Computed values

According to r²SCAN+rVV10, a gain peak (mostly the O-H stretch of hydrogen-bonded OH bonded to Si; the higher in wavenumber of 2 such) in the infrared difference spectrum (after less before, reacting groups only, field normal to the surface, 20 cm-1 line width) of the step Al-O-H* + Hf(NMe2)4 → Al-O-Hf(NMe2)3* + HNMe2 (earlier: AlMe3 monomer binds at O-H and loses Me as CH4, then H2O replaces the grafted group's Me with OH, releasing CH4 (twice)) on α-cristobalite SiO2(101) surface with 4.9 single silanol groups per nm² (1.6 nm² cell) (remark: not checked against measurements; the product may have lower forms) has a ΔIIR gained per cell (equal-height single line) of 200 km/mol.